When Y3PdZn2 (P4/mmm) is calculated with HISS, the DOS near EF (about ±0.2 eV) is 0.489 states/eV per atom. When MgRhZnGa (F-43m) is calculated with BEEF-vdW, the DOS near EF (about ±0.2 eV) is 0.382 states/eV per atom, the average electron speed at the Fermi level is 8.160 10⁵ m/s, the direction-averaged ωp is 6.772 eV and the direction-averaged ρλ is 8.773 10⁻¹⁶ Ω m². We ran HSE on Zr3SnH (Pm-3m) (on the lattice of Ti3SnH) and found that its computed Eg is 0.00 eV. When GaAl2N3 (P-3m1) (external pressure of 4 GPa) is calculated with r²SCAN, the lowest Γ-point phonon frequency excluding acoustic modes (imaginary reported as negative) is 171.9 1/cm, the mean phonon thermal conductivity κph at a temperature of 300 K is 26.01 W/m-K, the κL (⊥ c, 300 K) is 27.20 W/m-K, the lattice thermal conductivity κL along c at 300 K is 23.64 W/m-K and the directionally averaged lattice thermal conductivity at 300 K without isotope scattering is 26.21 W/m-K. When ScNbMoGa (P4mm) is calculated with HSE, the bulk modulus is 133 GPa. When Cu3Ir4Sn2 (P-3m1) is calculated with MACE-MPA-0 (machine-learned potential), the lowest Γ-point phonon frequency excluding acoustic modes (imaginary reported as negative) is 47.28 1/cm. We ran r²SCAN on platinous sulfide (P4_2/m) (under uniaxial strain of -1.5% in the [110] direction) and found that its lattice constant c is 6.642 Å, its crystallographic density Dx is 11.02 g/cm³, its mean nearest-neighbor separation is 2.322 Å, its smallest first-neighbour distance of sulfur is 2.306 Å, its longest center-to-vertex distance in the S coordination polyhedron is 2.356 Å and its average Poisson strain is 0.500 %. Measurements on unstrained PtS (P42/mmc) find a density of 10.1 g/cm³. When AgPb2Br5 (C2/c) is calculated with r2SCAN+rVV10, the computed Eg is 2.31 eV. We ran GGA-PBEsol on alpha-Sn (Fd-3m) (-0.5% biaxial strain in the (110) plane) and found that its computed Eg is 0.00 eV. As measured, unstrained Sn (α (gray tin), Fd-3m) has a band gap of 0.0 eV (zero-gap). We ran DFT-LDA on B2PN (I-42d) and found that its average volume per atom is 8.3 Å^3/atom. We ran GGA-PBEsol on AgZnPO4 (I-4) (+1.6% biaxial strain in the (001) plane) and found that its static dielectric constant is 7.2. When tristrontium diarsenide (P-3m1) is calculated with r²SCAN (remark: doubtful: it relaxed to a cell whose proportions differ from the given one's by over 8%), the average volume per atom is 33.6 Å^3/atom.